Calculations on Sc<sub>2</sub>NiIn [P4/mmm] with r2SCAN meta-GGA yield a quadrupole coupling size (Ni) of 1.84 MHz, a highest NQR line (Ni) of 0.921 MHz, a field gradient Vzz (In) of -8.31 ×10²¹ V/m², a field gradient's asymmetry (In) of 0.00, a quadrupole coupling size (In) of 155 MHz and a highest NQR line (In) of 25.8 MHz.
With r2SCAN meta-GGA, we obtain for Mg<sub>2</sub>Cu [I4/mcm] a quadrupole coupling size (Cu) of 21.1 MHz and a highest NQR line (Cu) of 10.6 MHz.
Calculations on C<sub>18</sub>H<sub>10</sub>Br<sub>2</sub>N<sub>2</sub>O<sub>2</sub>S [C2/c] with r2SCAN+rVV10 yield a quadrupole coupling size (N) of 5.00 MHz, a highest NQR line (N) of 4.22 MHz, a field gradient Vzz (S) of 0.82 ×10²¹ V/m², a field gradient's asymmetry (S) of 0.48, a quadrupole coupling size (S) of 1.37 MHz and a highest NQR line (S) of 0.712 MHz.
With r2SCAN+rVV10, we obtain for KAuHfTe<sub>3</sub> [P2<sub>1</sub>/m] a quadrupole coupling size (Hf) of 905 MHz and a highest NQR line (Hf) of 194 MHz.
Calculations on NaIO<sub>2</sub>F<sub>2</sub> [Cmcm] with r2SCAN meta-GGA yield a quadrupole coupling size (I) of 1182 MHz, a highest NQR line (I) of 322 MHz, a field gradient Vzz (O) of 14.9 ×10²¹ V/m², a field gradient's asymmetry (O) of 0.04, a quadrupole coupling size (O) of 9.23 MHz and a highest NQR line (O) of 2.77 MHz.
Calculations on BiCuNiS3 [P212121] with r2SCAN meta-GGA yield a quadrupole coupling size (Cu) of 11.3 MHz, a highest NQR line (Cu) of 5.68 MHz, a field gradient Vzz (Ni) of -7.60 ×10²¹ V/m², a field gradient's asymmetry (Ni) of 0.34, a quadrupole coupling size (Ni) of 29.8 MHz and a highest NQR line (Ni) of 15.2 MHz.
Calculations on BiRhGeO<sub>6</sub> [P-31c] with r2SCAN meta-GGA yield a quadrupole coupling size (O) of 5.37 MHz and a highest NQR line (O) of 1.56 MHz.
Calculations on CuScSnSe<sub>2</sub>S [Cmcm] with r2SCAN meta-GGA yield a quadrupole coupling size (Sc) of 5.26 MHz, a highest NQR line (Sc) of 1.10 MHz, a field gradient Vzz (Sn) of -2.98 ×10²¹ V/m², a field gradient's asymmetry (Sn) of 0.52, a field gradient Vzz (Se) of 5.00 ×10²¹ V/m² and a field gradient's asymmetry (Se) of 0.90.
Calculations on Ca4InGe [C2/c] with r2SCAN meta-GGA yield a quadrupole coupling size (Ge) of 78.7 MHz and a highest NQR line (Ge) of 13.1 MHz.
Calculations on ZrMnGe [Pnma] with r2SCAN meta-GGA yield a quadrupole coupling size (Mn) of 11.3 MHz, a highest NQR line (Mn) of 3.18 MHz, a field gradient Vzz (Ge) of 3.79 ×10²¹ V/m², a field gradient's asymmetry (Ge) of 0.39, a quadrupole coupling size (Ge) of 18.0 MHz and a highest NQR line (Ge) of 2.95 MHz.
Calculations on PrScGe [I4/mmm] with r2SCAN meta-GGA yield a quadrupole coupling size (Ge) of 3.41 MHz and a highest NQR line (Ge) of 0.569 MHz.
With r2SCAN meta-GGA, we obtain for Na<sub>2</sub>SrZn<sub>2</sub>S<sub>4</sub> [C2/m] a quadrupole coupling size (Sr) of 42.7 MHz, a highest NQR line (Sr) of 6.96 MHz, a field gradient Vzz (Zn) of -5.26 ×10²¹ V/m², a field gradient's asymmetry (Zn) of 0.03, a quadrupole coupling size (Zn) of 15.5 MHz and a highest NQR line (Zn) of 4.66 MHz.
With r2SCAN+U, we obtain for MgNi2O4 [I41/a] a quadrupole coupling size (Ni) of 18.1 MHz, a highest NQR line (Ni) of 9.13 MHz, a field gradient Vzz (O) of -6.01 ×10²¹ V/m², a field gradient's asymmetry (O) of 0.73, a quadrupole coupling size (O) of 3.72 MHz and a highest NQR line (O) of 1.03 MHz.
With r2SCAN meta-GGA, we obtain for Sc<sub>6</sub>InAs<sub>2</sub>Te<sub>3</sub> [C2/m] a quadrupole coupling size (As) of 5.19 MHz and a highest NQR line (As) of 2.98 MHz.
With r2SCAN meta-GGA, we obtain for La<sub>3</sub>CuAu<sub>2</sub>In<sub>3</sub> [P-62m] a quadrupole coupling size (In) of 108 MHz and a highest NQR line (In) of 17.9 MHz.
With r2SCAN meta-GGA, we obtain for Cs<sub>2</sub>K<sub>2</sub>PuO<sub>6</sub> [C2/m] a quadrupole coupling size (K) of 4.83 MHz and a highest NQR line (K) of 2.43 MHz.
With r2SCAN meta-GGA, we obtain for Rb3NaRu2O8 [P-3m1] a quadrupole coupling size (Ru) of 13.6 MHz and a highest NQR line (Ru) of 4.08 MHz.
With r2SCAN+U+rVV10, we obtain for BiMn<sub>2</sub>Cl<sub>8</sub> [P-1] a quadrupole coupling size (Mn) of 10.8 MHz and a highest NQR line (Mn) of 3.16 MHz.
Calculations on Rb<sub>3</sub>(B<sub>12</sub>H<sub>12</sub>)Cl [R-3m] with r2SCAN meta-GGA yield a quadrupole coupling size (Cl) of 1.01 MHz and a highest NQR line (Cl) of 0.507 MHz.
Calculations on CaGa<sub>2</sub>Al [Pnma] with r2SCAN meta-GGA yield a quadrupole coupling size (Al) of 4.19 MHz and a highest NQR line (Al) of 1.21 MHz.
Calculations on C<sub>7</sub>H<sub>12</sub>ClNO<sub>6</sub> [P-1] with r2SCAN+rVV10 yield a quadrupole coupling size (Cl) of 8.74 MHz and a highest NQR line (Cl) of 4.62 MHz.
Calculations on La<sub>2</sub>CuGe [P2<sub>1</sub>/m] with r2SCAN meta-GGA yield a quadrupole coupling size (Ge) of 10.6 MHz and a highest NQR line (Ge) of 1.74 MHz.
With r2SCAN meta-GGA, we obtain for Ca<sub>2</sub>PtN<sub>2</sub> [I4/mmm] a quadrupole coupling size (N) of 1.16 MHz and a highest NQR line (N) of 0.894 MHz.
Calculations on Cs<sub>2</sub>Hg<sub>2</sub>ThS<sub>5</sub> [P2/c] with r2SCAN+rVV10 yield a quadrupole coupling size (Th) of 1044 MHz and a highest NQR line (Th) of 283 MHz.